r2SCAN and HSE06 run on CaCuGe2O6 (P21/c) finished: electronic contribution to the dielectric constant = 3.46, lattice contribution to the static dielectric constant = 7.27, refraction index = 1.86, n_max − n_min = 0.054, sub-bandgap reflectance = 0.090, electronic part of the polarisability (αel) = 12.6 Å³ per formula unit
DFT (r2SCAN) run on SrAl12O19 (P63mc) finished: electronic contribution to the dielectric constant = 3.08, lattice contribution to the static dielectric constant = 7.58, refraction index = 1.75, n_max − n_min = 0.005, sub-bandgap reflectance = 0.075, electronic part of the polarisability (αel) = 28.9 Å³ per formula unit [measured: SrAl12O19 (P63/mmc): refractive index 1.702 (at 589 nm, middle principal value)]